Computed values

1. clean C54-TiSi2(001), P atom (bonded to 3 Cl, and to Ti of the surface) of intact adsorbed PCl3, coverage 0.64 per nm²: r²SCAN ΔSCF on r²SCAN+rVV10 geometries (remark: its lab check passed, but had no case like this; the thin slab distorts; the surface is metastable, as it has a lower form; at best metastable, as a reacted form is lower) P 2p3/2 binding energy (referenced to the Fermi level, calibrated to one measured line) 131.95 eV
2. clean NiSi(010) (Pnma setting, b the shortest axis), P atom (bonded to 3 Cl, and to 2 Si of the surface) of intact adsorbed PCl3, coverage 0.89 per nm²: PBEsol ΔSCF on r²SCAN+rVV10 geometries (remark: its lab check passed, but had no case like this; the thin slab distorts; the surface is metastable, as it has a lower form; at best metastable, as a reacted form is lower) P 2p3/2 binding energy (referenced to the Fermi level, calibrated to one measured line) 130.95 eV